Simulation summary

[RPBE//rev-vdW-DF2] CHCHCHCCHCHC* + O* → CCHCHCCHCHC* + OH* on Rh(211) (remark: not checked against measurements): ΔE of reaction with adsorbates at infinite separation = -0.70 eV
[DFT (r2SCAN)] V_O–H complex near the a-Al2O3/a-InGa3Zn2O8 interface, 0.8 Å into the a-InGa3Zn2O8 from interface 2 (remark: one site in one model; shallow levels aren't counted; the passivant doesn't stay bonded at the defect; includes a wider rearrangement of the stack): stable charge q between the valence and conduction band edges of a-InGa3Zn2O8 = 3 e
[DFT (r2SCAN)] glassy InGaZnO4, O atom (bonded to 1 In, 1 Ga and 1 Zn; 3.78 Å from the defect) at interstitial H (charge +1; as a hydroxyl; nearest metals Ga at 2.5 Å, Zn at 2.6 Å, Zn at 2.7 Å, In at 2.7 Å and Zn at 3.1 Å) (remark: such values missed their lab check; a learned potential made the glass): ¹⁷O quadrupole coupling C_Q (eQV_zz/h) = 3.32 MHz, quadrupole asymmetry parameter η = 0.80
[rev-vdW-DF2//r2SCAN+rVV10] α-cristobalite SiO2(101) with 4.9 single silanols per nm², reaction O-MoCl4* + H2O → O-MoCl3(OH)* + HCl (co-reactant's ligand exchange; following O-H* + MoCl5 → O-MoCl4* + HCl; the grafted Mo is bonded to one O of the surface), 1.63 nm² cell (remark: r2SCAN+rVV10 missed its lab check on barriers; a lower path may exist): activation barrier relative to the adsorbed state = 0.93 eV, transition-state energy relative to the separated reactants = -0.05 eV, reverse barrier height with respect to the products in their adsorbed state = 0.21 eV, overall reaction barrier, maximum energy rise from any state to a subsequent state, including product desorption = 1.18 eV
[r2SCAN on r2SCAN+rVV10 geometries] amorphous HfO2 with 6.7 OH groups/nm², intact adsorbed PH3, adsorbate coverage of 0.84 per nm² (remark: one small patch, and a learned potential made the glass): E_vac(with adsorbate) − E_vac(without adsorbate) = -0.20 eV
[r2SCAN+rVV10//rev-vdW-DF2] Mo(cyclo[CCHCHCHCH])Cp adsorbed on Si-terminated Mo5Si3(110) (remark: the same calculation in rev-vdW-DF2 missed its lab check): ΔEf (vs. Mo(s), CH4(g), H2(g)) = 11.01 eV
[one-shot HSE06 on r2SCAN+rVV10 orbitals and geometries] isolated slab with 3 metal-atom layers built from bulk ferroelectric Pca21 Hf0.5Zr0.5O2 in the (111) orientation, polar axis along c, alternating Hf and Zr planes, clean surfaces (remark: not checked against measurements; the k-mesh can miss a band edge): bulk-referenced electron affinity (positive polarization face) = 1.90 eV, χ (bulk CBM, P⁻ surface) = 2.78 eV
[DFT (r2SCAN)] amorphous ternary oxide containing indium and gallium in a mole ratio of 3 to 1, O atom (bonded to 2 In and 1 Ga; 2.53 Å from the defect) at interstitial H (charge -1; as a hydroxyl; nearest metals In at 2.6 Å, In at 2.6 Å, In at 3.2 Å, Ga at 3.2 Å and In at 3.3 Å) (remark: such values missed their lab check; a learned potential made the glass; it may ionize in a larger cell; metals trap two of the electrons, and in HSE06 such forms are almost never as stable as charge +1; the sign means little, as η is near 1): ¹⁷O quadrupole coupling C_Q (eQV_zz/h) = 4.28 MHz, quadrupole asymmetry parameter η = 0.93
[PBE0-D3(BJ)] gas-phase reaction AsMe2I → AsMe2 + I: r(As-I), leaving ligand, reactant geometry = 2.568 Å, Σ(Wiberg-Mayer bond orders) to the leaving ligand = 0.94, relaxed force constant of the dissociating bond = 153 N/m, Bader fragment charge of the leaving ligand before dissociation = -0.31 e, electronic dissociation energy to frozen fragments = 260 kJ mol⁻¹
[r2SCAN+rVV10 with HSE06 band edges] h-BN (P63/mmc), Al on B's site, in the growth that favours it most, with chemical potentials relative to the elements of -0.54 eV for Al and 0 eV for B (remark: not converged with the cell's size; not checked against measurements): formation energy at the VBM for charge state 0 = 2.94 eV, formation energy at the VBM for charge state -1 = 8.02 eV, formation energy at the VBM for charge state -2 = 13.08 eV, ΔHf (EF = E_VBM + Eg/2) = 2.94 eV
[LDA on r2SCAN geometries] zinc telluride (F-43m, no. 216), coherent (111) twin boundary, rotation-type twin, free-carrier density 10×10²⁰ h⁺/cm³ (remark: not checked against measurements): planar fault energy = 12.2 mJ/m²
[scalar-relativistic CCSD(T)] single gas-phase pair of neutral Zr and In atoms, spin-polarized (unrestricted), lowest state found (remark: unlike r2SCAN's): 2M_S at R = 1.2 Å = 3, 2M_S at R = 1.4 Å = 3, 2M_S at R = 1.5 Å = 1, 2M_S at R = 1.6 Å = 1, 2M_S at R = 2 Å = 1
[LAK on r2SCAN geometries] amorphous oxide with a metal composition of In:Ga:Zn = 2:1:2, O atom (bonded to 1 In, 1 Ga and 1 Zn; 2.64 Å from the defect) at an O vacancy holding one H (charge -1; as H on metal; the missing O was bonded to 2 Ga and 1 Zn; nearest metals Zn at 1.7 Å, Ga at 1.8 Å, Ga at 2.6 Å, Zn at 2.9 Å and In at 3.2 Å) (remark: such values missed their lab check; a learned potential made the glass; it may ionize in a larger cell; metals trap two of the electrons, and in HSE06 such forms are almost never as stable as charge +1; includes a lasting rearrangement of the glass): ¹⁷O quadrupole coupling C_Q (eQV_zz/h) = 4.53 MHz
[DFT (PBEsol)] O on N's site in a stack of monoclinic HfO2(010) between TiN(001) electrodes with 3.7 more O per nm², outermost electrode layer at interface 1, site coordinated by 5 Ti, 9.4×10¹³ cm⁻² (remark: one site in one model): net atomic charge of O from Bader analysis = -1.32 e
[ωB97M-V without VV10//ωB97X-D3(BJ)] gaseous SiF3(NH2), name: aminotrifluorosilane: permanent dipole moment = 2.81 D
[DFT (r2SCAN)] GaN (P63mc), threading screw (c-type) dislocation, Burgers vector [0001], line along [0001], core structure: double 6 ring, with bonds between like atoms, dipole array with cores 19 Å apart (remark: not checked against measurements): minimum bond angle in the dislocation core = 80 °, largest bond angle in the core = 129 °, minimum relative change in atomic Voronoi volume at the dislocation core, relative to bulk = -6.1 %, most positive relative deviation of a core atom's Voronoi cell volume from its bulk value = 9.3 %
[CCSD(T)//ωB97X-D3(BJ) (ωB97X-V for some structures)] reaction of MoOCl4 with SiH4 to form MoO(SiH3)Cl3 and HCl in the gas phase (remark: not checked against measurements; its basis overbinds saddles with such heavy atoms, so the barrier is probably too low): enthalpy of activation at 298 K (singlet pathway, from separated reactants) = 112.9 kJ mol⁻¹
[PBEsol + Boltzmann transport with a constant mean free path] FeB-type YPt, relaxed using the r2SCAN functional, b the shortest axis and a the longest (remark: not checked against measurements): [ρ(B) − ρ(0)]/ρ(0) (orbital, B ⊥ J, mean of three axes, Bλ = 100 T nm) = 1.8 %, [ρ(B) − ρ(0)]/ρ(0) (orbital, B ⊥ J, mean of three axes, Bλ = 1000 T nm) = 53 %, longitudinal Lorentz-force magnetoresistance Δρ/ρ0 (three-axis mean, B × mean free path = 100 T nm) = 1.1 %, longitudinal Lorentz-force magnetoresistance Δρ/ρ0 (three-axis mean, B × mean free path = 1000 T nm) = 22 %
[transition-state theory on rev-vdW-DF2//r2SCAN+rVV10] amorphous Ta2O5 with 4.7 OH/nm², reaction [C4H9O3P]H* + HfCl4 → [C4H9O3P]HfCl3* + HCl at a full inhibitor layer of butylphosphonic acid (bound by BuPO3H2 + OH* → PC4H10O3* + H2O; 4.7 per nm²), 10 Pa gas pressure, 1.27 nm² cell (remark: not checked against measurements; one patch of a glass that a learned potential made; the slab has a lower form; with estimated vibrations): Arrhenius activation energy of the reaction from the adsorbed state at 250 °C = 1.03 eV, log10(k/s⁻¹) from the adsorbed state at 250 °C = 1.5, log10 of the reactive sticking coefficient at 250 °C = -11.9
[r2SCAN ΔSCF] amorphous ternary oxide containing indium and gallium in a mole ratio of 1 to 2, In atom (neighbours O at 2.11, 2.13, 2.15 and 2.19 Å; H at 1.83 Å; nearest metal Ga at 3.09 Å; 1.83 Å from the defect) at an O vacancy holding one H (charge +1; as H on metal; the missing O was bonded to 1 In and 3 Ga; nearest metals Ga at 2.1 Å, Ga at 2.1 Å, In at 2.2 Å, Ga at 2.4 Å and Ga at 3.2 Å) (remark: not checked against measurements; a learned potential made the glass; without the cell's charged background, about 0.2 eV higher per unit of positive charge): EB(In 3d) − ⟨EB(In 3d, defect-free film)⟩ = 0.27 eV
[harmonic transition-state theory on rev-vdW-DF2] the reaction AlF2I* → AlF2* + I* on Al-terminated Al3Ta(110) (remark: this method missed its lab check on barriers): log10 of the forward rate coefficient in s⁻¹ at 200 °C = 7.0, log10 of the forward rate coefficient in s⁻¹ at 300 °C = 8.1, log10 of the forward rate coefficient in s⁻¹ at 400 °C = 8.8, log10 of the reverse reaction rate per site in s⁻¹ at unit coverages and 300 °C = 11.8, log10 of the reactive sticking coefficient at 300 °C = 0.0
[rev-vdW-DF2] solid Mo(C11H19N2)3(NMe2) (C11H19N2 has SMILES CC(C)(C)c1cc(C(C)(C)C)[n-]n1), type: molecular crystal, space group: P-1, Z (primitive): 2, model: ordered (actual crystal disordered): ρ_calc = 1.211 g cm⁻³
[ωB97M-V//ωB97X-D3(BJ)] gas-phase ion-pair formation e⁻ + MoO2(Me-amd)2 → MoO(Me-amd)2⁺ + O⁻ + e⁻, Me-amd: N,N'-dimethylacetamidinato (remark: not checked against measurements): reaction threshold energy from thermochemistry at 0 K = 9.08 eV
[ωB97X-D3(BJ)] gaseous MoEtCl4, name: tetrachloro(ethyl)molybdenum: zero-point vibrational energy (ZPVE) = 1.948 eV
[HSE06 on r2SCAN geometries] amorphous ternary oxide containing gallium and zinc in a mole ratio of 2 to 1, O atom (bonded to 3 Ga; 2.38 Å from the defect) at an O vacancy (charge +2; the missing O was bonded to 3 Ga; nearest metals Ga at 2.2 Å, Ga at 2.2 Å, Ga at 2.8 Å, Ga at 3.3 Å and Zn at 3.4 Å) (remark: such values missed their lab check; a learned potential made the glass; includes a lasting rearrangement of the glass): ¹⁷O quadrupole coupling C_Q (eQV_zz/h) = 5.79 MHz
[DFT (r2SCAN)] glassy Ga2O3, Ga atom (bonded to 5 O; 2.40 Å from the defect) at an O vacancy holding one H (charge +1; as H on metal; the missing O was bonded to 3 Ga; nearest metals Ga at 1.8 Å, Ga at 1.9 Å, Ga at 2.4 Å, Ga at 3.3 Å and Ga at 3.6 Å) (remark: such values missed their lab check; a learned potential made the glass): C_Q(⁷¹Ga) = 6.8 MHz, quadrupole asymmetry parameter η = 0.75
[r2SCAN with HSE06 band edges] ferroelectric lithium metaniobate (R3c, no. 161), substitutional Mo impurity at the Nb site: maximum stable charge state, q_max = 1 e, lowest stable charge state = -2 e
[DD-PBE0 on HSE06 geometries] wurtzite AlN (P63mc), vacancy of Al next to interstitial H, charge +1, spin 3/2, about Cs symmetry, nucleus: Al with 4 N at 1.87 to 1.88 Å, 1.88 Å from the atom with the most spin, mean of 2 alike, the higher in isotropic coupling's size of 2 such (remark: a state with opposed spins is lower; the ground state is unsure; the isotropic part lacks core polarization): isotropic ²⁷Al HFCC = -9.45 MHz, ²⁷Al dipolar hyperfine coupling b (A∥ = a_iso + 2b) = 0.37 MHz
[rev-vdW-DF2 on r2SCAN+rVV10 geometries] 1T-PtS2 monolayer, free-standing, with adjacent upper-face and lower-face S vacancies at minimum separation and one Ti atom (remark: not checked against measurements; may not be converged; the empty opening is metastable; a trap on the path costs more to leave): energy barrier for passing through the monolayer from the landing site = 0.30 eV
[PBEsol on r2SCAN geometries] beryllium monoxide (P63mc, no. 186), (0001) lamella of four cubic-stacked layers, upper and lower faces combined: −eΔφ across the fault, going toward the cation face (φ = electrostatic potential) = -0.543 eV
[r2SCAN ΔSCF on r2SCAN+rVV10 geometries] bare Ru(0001), N atom (in C6H18N3Si; bonded to 2 C and Si) of reacted SiH(NMe2)3 (split into C6H18N3Si (on Ru) and H (on Ru)), coverage 0.99 per nm² (remark: its lab check passed, but had no case like this; other products may be lower; the hole is probably overscreened in this small cell): EB(N 1s) (EF = 0, calibrated to one experimental line) = 398.42 eV
[transition-state theory on r2SCAN+rVV10] clean (100)-oriented TiN surface, reaction Ru(chd)(CO)3 → Ru(chd)(CO)2* + CO* (Ru(chd)(CO)3 = tricarbonyl(1,3-cyclohexadiene)ruthenium) at a full inhibitor layer of butanal (bound by butanal → C4H7O* + ½ H2; 5.6 per nm²), 10 Pa gas pressure, 1.78 nm² cell (remark: not checked against measurements; a structure isn't fully relaxed; from a constrained structure, not a true saddle; its electronic state is in doubt; with estimated vibrations): log10 of the first-order pre-exponential factor for reaction of the adsorbed species in s⁻¹ at 250 °C = 11.3, log10(k/s⁻¹) from the adsorbed state at 250 °C = -39.9